DFT-r2SCAN run on monoclinic Zr8C3O2 in No. 12 finished: incompressibility = 170 GPa